Relaxed structures from a DFT study of interstitial Be at the Sb core of the 90° Shockley partial in GaSb (F-43m)

They can include metastable forms and reference structures, such as a clean host or a free molecule. Learned potentials proposed many of the starting structures, and made any amorphous part.

The defect in the dipole's cell (BeGa288Sb288, charge -3, net moment 1 μB), relaxed in r2SCAN:
577
Lattice="21.2393 -21.3152 0.0118 23.7565 21.3152 -0.032 0 0 17.3492" pbc="T T T"
Sb 22.119 -18.218 0.02
Ga 24.591 -17.313 0.013
Sb 24.487 -14.656 0.005
Ga 19.47 -13.772 0.008
Sb 19.44 -11.108 0.004
Ga 21.95 -10.219 0.002
Sb 21.987 -7.559 0.006
Ga 24.495 -6.661 0.003
Ga 31.931 -6.693 0.005
Ga 9.309 -6.636 0.004
Sb 31.97 -4.056 -0.006
Sb 9.22 -3.969 0.01
Sb 24.619 -4.005 0.01
Ga 4.164 -3.11 0.013
Ga 19.656 -3.124 0.003
Ga 27.132 -3.1 0
Sb 20 -0.476 0.003
Sb 27.448 -0.455 0.006
Ga 22.518 0.438 -0.002
Sb 38.332 3.013 -0.013
Sb 22.837 3.088 -0.005
Sb 15.504 3.23 -0.008
Ga 33.044 3.86 -0.014
Ga 25.363 3.993 -0.009
Ga 40.824 3.98 -0.011
Ga 17.982 4.05 -0.007
Sb 18.058 6.682 -0.016
Sb 25.49 6.653 -0.013
Ga 28.011 7.543 -0.015
Ga 20.545 7.553 -0.014
Sb 20.578 10.195 -0.02
Sb 28.058 10.206 -0.02
Ga 23.063 11.097 -0.019
Ga 30.576 11.093 -0.025
Sb 23.038 13.748 -0.022
Sb 30.558 13.762 -0.028
Ga 25.526 14.647 -0.02
Sb 25.43 17.301 -0.024
Ga 34.478 -3.282 0.062
Sb 3.832 -0.451 0.116
Ga 1.307 0.448 0.075
Ga 8.611 0.427 0.07
Ga 14.933 0.671 0.341
Sb 34.936 -0.688 0.374
Ga 12.65 0.662 1.34
Sb 13.228 -3.877 1.996
Sb 37.556 -0.668 1.952
Sb 11.867 3.154 2.018
Sb 28.19 -14.617 2.149
Sb 30.628 -11.084 2.139
Ga 13.174 -6.57 2.086
Ga 38.018 -3.271 2.116
Ga 15.855 -3.061 2.139
Ga 36.896 3.794 2.145
Ga 29.166 3.976 2.139
Ga 7.031 4.058 2.118
Ga 14.277 4.148 2.126
Sb 36.872 6.518 2.139
Sb 29.271 6.648 2.147
Ga 31.816 7.513 2.135
Ga 9.415 7.604 2.092
Sb 16.856 10.184 2.149
Sb 31.857 10.202 2.138
Ga 19.336 11.071 2.146
Sb 19.304 13.71 2.135
Sb 26.797 13.769 2.15
Ga 21.774 14.622 2.142
Sb 21.673 17.271 2.135
Ga 24.137 18.18 2.139
Sb 18.365 -18.231 2.184
Ga 20.853 -17.316 2.185
Sb 20.739 -14.661 2.175
Ga 15.636 -13.832 2.171
Ga 23.233 -13.765 2.171
Sb 15.644 -11.138 2.163
Sb 23.201 -11.109 2.168
Ga 33.123 -10.254 2.157
Ga 10.621 -10.191 2.174
Ga 18.166 -10.231 2.174
Ga 25.692 -10.199 2.169
Sb 18.21 -7.556 2.183
Sb 33.117 -7.629 2.168
Sb 10.638 -7.489 2.167
Sb 25.73 -7.548 2.169
Ga 35.619 -6.852 2.187
Ga 20.738 -6.674 2.177
Ga 28.228 -6.653 2.16
Sb 35.601 -4.249 2.225
Sb 5.47 -3.978 2.188
Sb 20.866 -4.011 2.188
Sb 28.337 -4.001 2.167
Ga 23.397 -3.108 2.178
Ga 30.843 -3.12 2.179
Ga 7.976 -3.03 2.225
Sb 23.685 -0.455 2.192
Sb 31.111 -0.47 2.179
Sb 16.398 -0.443 2.237
Ga 18.887 0.434 2.197
Ga 42.529 0.432 2.165
Ga 26.225 0.452 2.165
Sb 34.242 2.991 2.2
Sb 4.6 3.095 2.169
Sb 19.134 3.09 2.163
Sb 26.601 3.1 2.156
Ga 21.631 3.988 2.166
Sb 21.755 6.644 2.157
Sb 14.346 6.758 2.155
Ga 24.255 7.549 2.156
Ga 16.844 7.557 2.154
Sb 24.305 10.207 2.152
Ga 26.808 11.107 2.15
Ga 29.303 14.673 2.15
Sb 23.804 20.839 2.161
Ga 5.128 0.456 2.261
Sb 7.711 -0.362 2.416
Ga 33.623 0.377 2.386
Sb 12.665 -0.389 3.867
Ga 12.082 -2.987 4.219
Ga 10.668 4.112 4.218
Sb 10.654 6.739 4.242
Sb 22.128 -18.217 4.346
Ga 24.601 -17.306 4.347
Sb 16.939 -14.709 4.335
Sb 24.485 -14.654 4.338
Ga 19.451 -13.797 4.341
Ga 26.963 -13.749 4.331
Sb 11.875 -11.143 4.339
Sb 19.435 -11.131 4.336
Sb 26.926 -11.098 4.331
Ga 14.383 -10.192 4.32
Ga 21.946 -10.232 4.336
Ga 29.41 -10.2 4.315
Sb 21.992 -7.571 4.337
Sb 29.431 -7.559 4.329
Sb 14.407 -7.493 4.295
Ga 24.498 -6.66 4.336
Ga 31.927 -6.705 4.337
Ga 16.951 -6.631 4.349
Ga 9.394 -6.519 4.346
Sb 31.992 -4.066 4.345
Sb 39.236 -4.106 4.317
Sb 24.629 -4.005 4.339
Ga 4.125 -3.126 4.342
Ga 19.612 -3.105 4.349
Ga 27.143 -3.098 4.337
Sb 3.782 -0.465 4.346
Sb 41.284 -0.5 4.286
Sb 27.421 -0.445 4.338
Ga 38.677 0.298 4.26
Ga 1.27 0.444 4.33
Ga 29.944 0.455 4.343
Sb 38.263 2.964 4.304
Sb 15.425 3.096 4.271
Sb 22.845 3.091 4.333
Sb 30.38 3.095 4.334
Sb 8.204 3.224 4.321
Ga 40.774 3.936 4.308
Ga 17.914 3.975 4.327
Ga 25.371 4.002 4.324
Ga 32.971 3.952 4.342
Sb 18.03 6.628 4.323
Sb 33.051 6.626 4.327
Sb 25.501 6.665 4.322
Ga 20.521 7.523 4.325
Ga 35.608 7.464 4.311
Ga 13.127 7.606 4.324
Ga 28.025 7.561 4.315
Sb 13.123 10.225 4.324
Sb 20.56 10.174 4.318
Sb 28.082 10.231 4.315
Ga 15.63 11.025 4.33
Ga 23.047 11.08 4.32
Ga 30.607 11.137 4.308
Sb 15.617 13.64 4.342
Sb 23.02 13.733 4.313
Sb 30.624 13.824 4.311
Ga 18.072 14.576 4.307
Ga 25.507 14.631 4.313
Sb 25.399 17.285 4.312
Ga 20.428 18.168 4.302
Sb 17.039 -3.956 4.361
Sb 9.422 -3.807 4.352
Ga 34.469 -3.204 4.38
Sb 34.936 -0.612 4.45
Sb 19.944 -0.454 4.43
Ga 15.148 0.421 4.388
Ga 22.48 0.442 4.375
Ga 8.811 0.662 4.69
Ga 11.085 0.655 5.696
Sb 37.562 -0.685 6.448
Ga 42.548 0.424 6.437
Sb 11.818 3.147 6.367
Ga 9.424 7.583 6.431
Sb 18.351 -18.242 6.5
Ga 20.843 -17.328 6.51
Sb 20.734 -14.669 6.509
Sb 28.186 -14.612 6.514
Ga 15.627 -13.844 6.496
Ga 23.23 -13.771 6.509
Sb 15.64 -11.149 6.483
Sb 23.197 -11.112 6.506
Sb 30.633 -11.097 6.476
Ga 10.62 -10.197 6.507
Ga 18.163 -10.247 6.5
Ga 25.689 -10.202 6.497
Ga 33.118 -10.237 6.499
Sb 18.215 -7.575 6.497
Sb 33.119 -7.616 6.505
Sb 10.636 -7.496 6.512
Sb 25.725 -7.549 6.504
Ga 35.617 -6.822 6.519
Ga 20.741 -6.685 6.501
Ga 28.223 -6.652 6.498
Ga 13.168 -6.576 6.485
Sb 35.619 -4.219 6.518
Sb 5.441 -4.013 6.499
Sb 20.871 -4.025 6.5
Sb 28.333 -4 6.511
Sb 13.217 -3.881 6.475
Ga 38.063 -3.274 6.536
Ga 7.934 -3.061 6.498
Ga 23.4 -3.118 6.502
Ga 30.841 -3.128 6.515
Sb 23.712 -0.466 6.512
Sb 31.094 -0.474 6.528
Ga 33.617 0.372 6.492
Ga 26.215 0.465 6.494
Sb 34.215 2.997 6.507
Sb 4.595 3.107 6.505
Sb 19.11 3.079 6.503
Sb 26.585 3.11 6.502
Ga 36.879 3.772 6.478
Ga 14.301 4.012 6.458
Ga 21.622 3.974 6.499
Ga 29.134 4.004 6.498
Ga 7.037 4.068 6.514
Sb 36.864 6.502 6.478
Sb 21.75 6.635 6.494
Sb 14.327 6.661 6.476
Sb 29.258 6.668 6.495
Ga 16.818 7.523 6.493
Ga 24.253 7.537 6.493
Ga 31.796 7.546 6.492
Sb 16.848 10.159 6.503
Sb 24.299 10.196 6.488
Sb 31.847 10.223 6.488
Ga 19.329 11.062 6.487
Ga 26.804 11.089 6.486
Sb 19.303 13.702 6.482
Sb 26.78 13.749 6.481
Ga 21.771 14.625 6.48
Ga 29.285 14.643 6.475
Sb 21.665 17.276 6.482
Ga 24.132 18.186 6.482
Sb 23.851 20.853 6.476
Ga 15.807 -3.02 6.554
Sb 7.353 -0.443 6.603
Ga 4.876 0.445 6.55
Ga 18.652 0.438 6.593
Sb 16.052 -0.358 6.741
Sb 11.08 -0.419 8.197
Ga 11.716 -3.016 8.544
Ga 38.859 0.347 8.504
Ga 29.412 -10.197 8.645
Sb 14.441 -7.548 8.63
Sb 34.924 -0.625 8.604
Sb 41.403 -0.499 8.611
Sb 38.291 2.97 8.635
Ga 40.794 3.95 8.638
Ga 10.681 4.095 8.554
Sb 10.646 6.724 8.6
Ga 35.604 7.461 8.646
Ga 13.127 7.577 8.639
Sb 13.125 10.206 8.645
Ga 18.078 14.597 8.647
Sb 25.427 17.301 8.646
Ga 20.382 18.141 8.644
Sb 22.119 -18.222 8.68
Ga 24.59 -17.316 8.68
Sb 16.942 -14.696 8.667
Sb 24.487 -14.658 8.676
Ga 19.454 -13.787 8.676
Ga 26.951 -13.717 8.67
Sb 11.873 -11.145 8.678
Sb 19.43 -11.121 8.675
Sb 26.922 -11.076 8.668
Ga 14.393 -10.232 8.655
Ga 21.941 -10.227 8.673
Sb 21.979 -7.566 8.677
Sb 29.434 -7.557 8.662
Ga 16.978 -6.67 8.668
Ga 24.488 -6.666 8.673
Ga 31.928 -6.701 8.673
Ga 9.307 -6.637 8.68
Sb 32.009 -4.067 8.677
Sb 9.22 -3.969 8.685
Sb 17.102 -4.006 8.666
Sb 24.605 -4.009 8.679
Ga 34.503 -3.241 8.702
Ga 4.161 -3.112 8.682
Ga 19.654 -3.126 8.675
Ga 27.116 -3.104 8.672
Sb 20.001 -0.477 8.678
Sb 27.358 -0.448 8.678
Ga 1.278 0.439 8.709
Ga 8.61 0.426 8.744
Ga 22.52 0.438 8.678
Ga 29.863 0.463 8.651
Sb 8.267 3.107 8.652
Sb 22.838 3.088 8.674
Sb 30.365 3.093 8.674
Sb 15.508 3.23 8.669
Ga 32.961 3.945 8.659
Ga 17.987 4.049 8.671
Ga 25.363 3.993 8.68
Sb 33.047 6.622 8.665
Sb 18.061 6.68 8.667
Sb 25.491 6.653 8.669
Ga 28.013 7.54 8.675
Ga 20.547 7.556 8.662
Sb 20.576 10.2 8.659
Sb 28.057 10.204 8.664
Ga 15.618 11.049 8.669
Ga 23.062 11.101 8.656
Ga 30.575 11.089 8.667
Sb 15.611 13.674 8.684
Sb 23.03 13.753 8.653
Sb 30.557 13.759 8.655
Ga 25.52 14.646 8.651
Sb 39.183 -4.104 8.774
Sb 3.812 -0.453 8.772
Ga 14.936 0.672 9.017
Ga 12.652 0.663 10.016
Sb 13.229 -3.879 10.67
Ga 33.411 0.423 10.655
Sb 11.868 3.155 10.694
Sb 18.369 -18.23 10.833
Ga 20.856 -17.318 10.844
Sb 20.74 -14.663 10.841
Sb 28.196 -14.61 10.821
Ga 15.64 -13.843 10.842
Ga 23.233 -13.768 10.84
Sb 15.642 -11.146 10.834
Sb 23.197 -11.112 10.839
Sb 30.645 -11.066 10.81
Ga 10.62 -10.194 10.85
Ga 18.165 -10.236 10.847
Ga 25.688 -10.205 10.84
Ga 33.145 -10.224 10.825
Sb 25.717 -7.555 10.841
Sb 33.15 -7.592 10.835
Sb 10.637 -7.491 10.841
Ga 28.213 -6.667 10.83
Ga 13.173 -6.572 10.759
Sb 28.309 -4.016 10.839
Be 38.118 -3.326 10.835
Ga 30.819 -3.17 10.835
Ga 15.856 -3.062 10.813
Sb 38.296 -0.851 10.792
Sb 30.95 -0.505 10.839
Ga 42.554 0.436 10.799
Sb 34.239 2.988 10.818
Sb 4.599 3.1 10.838
Sb 19.137 3.086 10.841
Ga 36.922 3.775 10.806
Ga 21.633 3.987 10.846
Ga 7.032 4.063 10.79
Ga 14.278 4.15 10.801
Sb 36.87 6.505 10.813
Sb 21.757 6.642 10.833
Sb 29.27 6.643 10.848
Sb 14.346 6.761 10.831
Ga 9.422 7.619 10.763
Ga 16.844 7.561 10.835
Ga 24.256 7.55 10.836
Sb 16.859 10.189 10.836
Sb 24.304 10.209 10.828
Sb 31.857 10.195 10.837
Ga 19.339 11.078 10.83
Ga 26.807 11.11 10.83
Sb 19.301 13.713 10.826
Sb 26.793 13.772 10.824
Ga 21.766 14.633 10.819
Ga 29.299 14.675 10.828
Sb 21.671 17.283 10.812
Ga 24.136 18.178 10.811
Sb 23.821 20.839 10.819
Sb 18.208 -7.559 10.855
Ga 20.737 -6.676 10.85
Ga 35.632 -6.711 10.858
Sb 35.786 -4.078 10.856
Sb 5.468 -3.975 10.86
Sb 20.863 -4.013 10.861
Ga 23.393 -3.109 10.854
Ga 7.974 -3.029 10.898
Sb 23.678 -0.456 10.878
Sb 16.401 -0.444 10.913
Ga 18.892 0.43 10.876
Ga 5.111 0.457 10.924
Ga 26.214 0.454 10.88
Sb 26.597 3.099 10.854
Ga 29.163 3.972 10.874
Ga 31.817 7.502 10.862
Sb 7.698 -0.361 11.086
Ga 35.798 -0.651 11.251
Sb 12.664 -0.39 12.541
Sb 39.197 -4.071 12.89
Ga 12.082 -2.988 12.893
Sb 15.423 3.095 12.945
Ga 10.666 4.119 12.891
Sb 10.655 6.748 12.916
Sb 22.12 -18.214 13.017
Ga 24.595 -17.311 13.018
Sb 16.971 -14.677 13.008
Sb 24.48 -14.659 13.01
Ga 19.477 -13.778 13.011
Ga 26.958 -13.758 13.004
Sb 11.878 -11.144 13.01
Sb 19.446 -11.116 13.01
Sb 26.916 -11.111 13.004
Ga 14.388 -10.191 12.992
Ga 21.954 -10.225 13.009
Ga 29.399 -10.223 12.986
Sb 21.994 -7.566 13.011
Sb 29.401 -7.59 13
Sb 14.409 -7.492 12.968
Ga 31.893 -6.76 12.997
Ga 24.498 -6.66 13.011
Ga 16.953 -6.63 13.022
Ga 9.393 -6.518 13.02
Sb 31.928 -4.141 13.01
Sb 17.041 -3.955 13.035
Sb 24.624 -4.006 13.013
Sb 9.421 -3.805 13.025
Ga 34.405 -3.296 12.979
Ga 4.128 -3.12 13.016
Ga 19.615 -3.105 13.026
Ga 27.134 -3.103 13.02
Sb 3.78 -0.459 13.02
Sb 27.445 -0.458 13.032
Sb 41.499 -0.475 13.032
Ga 1.267 0.448 13.004
Ga 39.007 0.425 12.984
Sb 30.42 3.031 13.037
Sb 38.341 3.026 12.972
Sb 22.844 3.089 13.015
Sb 8.202 3.229 12.994
Ga 17.912 3.971 13.001
Ga 25.37 4 13.019
Ga 40.839 3.976 12.971
Sb 33.084 6.542 13.026
Sb 18.031 6.623 12.997
Sb 25.5 6.664 13.004
Ga 20.521 7.519 13
Ga 35.618 7.462 12.988
Ga 13.127 7.618 12.997
Ga 28.023 7.563 13.006
Sb 13.125 10.24 12.998
Sb 20.564 10.168 12.993
Sb 28.082 10.234 12.995
Ga 15.623 11.07 12.998
Ga 23.047 11.085 12.995
Ga 30.606 11.14 12.994
Sb 15.621 13.695 13.001
Sb 23.02 13.739 12.986
Sb 30.623 13.827 12.989
Ga 18.086 14.623 13.002
Ga 25.506 14.636 12.989
Sb 25.404 17.291 12.984
Ga 20.403 18.157 12.985
Sb 19.948 -0.456 13.11
Ga 15.146 0.421 13.062
Ga 22.485 0.44 13.066
Ga 33.043 3.824 13.059
Sb 33.975 -0.645 13.227
Ga 30.002 0.374 13.159
Ga 8.803 0.665 13.359
Ga 11.081 0.656 14.365
Sb 11.814 3.148 15.039
Sb 13.217 -3.882 15.149
Ga 38.025 -3.204 15.091
Sb 37.787 -0.529 15.08
Ga 14.297 4.014 15.13
Sb 14.324 6.665 15.148
Ga 9.426 7.59 15.106
Sb 19.315 13.695 15.149
Ga 29.283 14.653 15.149
Sb 21.68 17.278 15.146
Sb 18.367 -18.223 15.195
Ga 20.856 -17.317 15.192
Sb 20.742 -14.659 15.187
Sb 28.187 -14.608 15.189
Ga 15.691 -13.779 15.174
Ga 23.236 -13.769 15.184
Sb 15.669 -11.103 15.159
Sb 23.197 -11.112 15.182
Sb 30.637 -11.089 15.151
Ga 10.621 -10.198 15.179
Ga 18.189 -10.219 15.176
Ga 25.687 -10.207 15.171
Ga 33.124 -10.221 15.176
Sb 18.229 -7.554 15.173
Sb 25.717 -7.557 15.18
Sb 33.121 -7.597 15.179
Sb 10.636 -7.497 15.184
Ga 35.613 -6.763 15.172
Ga 20.754 -6.673 15.179
Ga 28.213 -6.669 15.174
Ga 13.169 -6.576 15.158
Sb 35.589 -4.135 15.181
Sb 5.44 -4.005 15.174
Sb 20.88 -4.016 15.178
Sb 28.317 -4.028 15.184
Ga 7.934 -3.058 15.173
Ga 23.41 -3.113 15.184
Ga 30.796 -3.103 15.168
Ga 15.807 -3.021 15.228
Sb 23.736 -0.464 15.198
Sb 31.37 -0.541 15.223
Ga 4.872 0.448 15.229
Ga 26.252 0.452 15.193
Ga 42.643 0.457 15.203
Sb 34.503 2.994 15.211
Sb 4.59 3.111 15.181
Sb 19.106 3.075 15.178
Sb 26.608 3.102 15.18
Ga 37.029 3.924 15.165
Ga 21.616 3.973 15.175
Ga 29.17 3.983 15.181
Ga 7.035 4.071 15.19
Sb 21.748 6.632 15.169
Sb 36.942 6.605 15.154
Sb 29.271 6.652 15.169
Ga 16.815 7.527 15.159
Ga 24.248 7.54 15.168
Ga 31.815 7.513 15.166
Sb 16.846 10.165 15.159
Sb 24.298 10.199 15.161
Sb 31.857 10.201 15.158
Ga 19.331 11.055 15.158
Ga 26.801 11.096 15.16
Sb 26.781 13.755 15.154
Ga 21.78 14.626 15.16
Ga 24.147 18.189 15.159
Sb 23.913 20.859 15.191
Sb 7.352 -0.439 15.278
Ga 18.648 0.436 15.268
Ga 35.291 0.405 15.3
Sb 16.049 -0.359 15.415
Sb 11.08 -0.418 16.868
Ga 11.716 -3.015 17.218
Ga 10.68 4.095 17.228
Ga 26.951 -13.715 17.347
Sb 26.922 -11.075 17.344
Ga 14.399 -10.223 17.332
Ga 29.413 -10.197 17.321
Sb 29.436 -7.556 17.338
Sb 14.443 -7.54 17.306
Ga 16.981 -6.665 17.345
Sb 39.231 -4.105 17.281
Sb 17.104 -4.002 17.342
Sb 41.406 -0.488 17.328
Ga 30.007 0.39 17.286
Ga 38.892 0.372 17.279
Sb 30.425 3.047 17.327
Sb 8.265 3.108 17.327
Sb 33.08 6.567 17.316
Sb 10.644 6.724 17.275
Ga 35.617 7.475 17.322
Ga 13.126 7.578 17.313
Sb 13.121 10.207 17.321
Ga 15.619 11.043 17.325
Sb 15.601 13.67 17.327
Ga 18.071 14.574 17.304
Ga 20.428 18.162 17.313
Sb 16.962 -14.669 17.352
Sb 11.877 -11.135 17.352
